| crystal | space group | system | functional | remark | result |
|---|---|---|---|---|---|
| VFe2Si | Fm-3m | at 7.5 GPa | r2SCAN meta-GGA | - | lowest zone-center optical phonon frequency (negative if imaginary) 262.9 cm^-1 |
| Ca2HfZrSb4 | P2/m | - | HSE06 hybrid DFT | without LO-TO splitting | top zone-centre optical mode 202 cm^-1 |
| CaHfNb2B8 | Immm | - | BEEF-vdW | - | electronic DOS in a window of about ±0.4 eV centered on the Fermi energy 0.159 states/eV per atom |
| LaYCu2 | P4/mmm, No. 123 | - | HSE06 hybrid DFT | doubtful: it includes the strain energy of another functional's geometry | E_f -0.19 eV atom⁻¹ |
| AgPtAs | F-43m | - | HSE03+SOC | - | calculated energy gap 0.00 eV |
| AsTeCl | P63mc, No. 186 | - | r²SCAN+D3(BJ) | - | hole effective mass mh* harmonically averaged over directions 0.744 m0 |
| Na2InSbBr6 | R3, No. 146 | - | rev-vdW-DF2 | - | electron effective mass m* 0.92 m0 |
| BaCaPtGa | R3m, No. 160 | - | r2SCAN meta-GGA | - | bulk resistivity × MFP, c direction 28.08 10⁻¹⁶ Ω m² |
| TaNiGa | F-43m, No. 216 | -2% biaxial strain in the (001) plane | r2SCAN meta-GGA | without LO-TO splitting | top zone-centre optical mode 287 cm^-1 |
| TaCo | Pm-3m | on the lattice of VCo | HSE06 hybrid DFT | - | calculated energy gap 0.00 eV |
| CsRbLi2Zn2S4 | C2, No. 5 | - | HSE06 hybrid DFT | - | hole effective mass mh* harmonically averaged over directions 0.702 m0; mixing energy relative to RbLiZnS2 and CsLiZnS2 in the C2/c structure 3.200 meV/atom |
| Mg2B | P-3m1 | - | r2SCAN meta-GGA | - | bulk resistivity × MFP, c direction 16.38 10⁻¹⁶ Ω m² |
| BaAuZnIn | R3m, No. 160 | - | PET-OMAD-S (machine-learned potential) | without LO-TO splitting | top zone-centre optical mode 166 cm^-1 |
| Hg3Ag | Cmmm, No. 65 | - | r2SCAN meta-GGA | - | lowest zone-center optical phonon frequency (negative if imaginary) 16.54 cm^-1 |
| WPd4 | I4/m, No. 87 | - | r2SCAN meta-GGA | - | electronic DOS in a window of about ±0.4 eV centered on the Fermi energy 0.645 states/eV per atom |
| LiMgPdSn-type MnCoNiAl | - | - | HISS | - | lowest zone-center optical phonon frequency (negative if imaginary) 223.3 cm^-1 |
| Mg3BeSTe3 | R3m, No. 160 | - | r2SCAN meta-GGA | - | lowest zone-center optical phonon frequency (negative if imaginary) 65.23 cm^-1; ε∞ (isotropic average) 5.215; mean long-wavelength refractive index 2.284; birefringence n∥ − n⊥ relative to the optic axis -0.023 |
| Cu2AlBSe4 | I-4 | - | HSE06 hybrid DFT | - | mean atomic volume 19.4 Å^3/atom |
| LuCuNO | P4/mmm, No. 123 | - | HSE06 hybrid DFT | - | electronic DOS in a window of about ±0.2 eV centered on the Fermi energy 0.228 states/eV per atom; mean magnitude of the group velocity on the Fermi surface 5.716 10⁵ m/s |
| GaAlPSb | P-4m2, No. 115 | - | r2SCAN meta-GGA | - | electron effective mass m* 0.15 m0 |
| Zr2CSn | R-3m, No. 166 | - | HSE06 hybrid DFT | - | lowest zone-center optical phonon frequency (negative if imaginary) 88.26 cm^-1 |
| Pb5Te3SSe | Cm, No. 8 | - | DFT (PBEsol) | - | Voigt–Reuss–Hill shear modulus 27.48 GPa; VRH-averaged elastic modulus E 69.17 GPa; ν_VRH 0.259; longitudinal sound velocity vl (polycrystalline) 3.193 km/s; polycrystalline shear wave velocity 1.822 km/s |
| Li5InO4 | P2/m, No. 10 | - | HSE06 hybrid DFT | - | E_f -1.87 eV atom⁻¹ |
| Mg5Y3 | I4/mmm | - | MS2 | - | mean atomic volume 25.8 Å^3/atom |
| KSr2O6I | R-3 | -1.5% biaxial strain in the (11-20) plane | optB86b-vdW | - | calculated lowest direct bandgap 3.357 eV |
| SiGe3 | R3m | +3% biaxial strain in the (0001) plane, other dimensions held | r²SCAN+rVV10 | - | energy difference ΔE with respect to the unstrained lattice 23.69 meV/atom; half-trace of the in-plane stress tensor (compression negative) 5.383 GPa |
| CdHgS2 | P-4m2, No. 115 | 2 + 2 superlattice | HSE06 hybrid DFT | - | calculated energy gap 1.21 eV |
| MnTaGaC | P-3m1, No. 164 | - | DFT (PBEsol) | - | net spin moment 0.54 μ_B/atom |
| Zr2ZnAl3 | P63/mmc, No. 194 | - | HSE06 hybrid DFT | - | E_f -0.56 eV atom⁻¹ |
| W5Nb3 | Pm | - | PBEsol+SOC | - | electronic DOS in a window of about ±0.2 eV centered on the Fermi energy 0.812 states/eV per atom |
| RbLiZnF6 | P312, No. 149 | - | TASK | doubtful: a missing or small moment may come from starting with too little spin, or none | electronic DOS in a window of about ±0.2 eV centered on the Fermi energy 1.194 states/eV per atom |
| BaCaBeN2 | Cmcm, No. 63 | - | r2SCAN meta-GGA | - | mean atomic volume 17.6 Å^3/atom |